Computed values

When Zr substituting for Ti in TiTaCo3Cu (space group R3m) (1 in 4) is calculated with optB88-vdW, the DOS within ~0.4 eV of E_F is 1.315 states/eV per atom.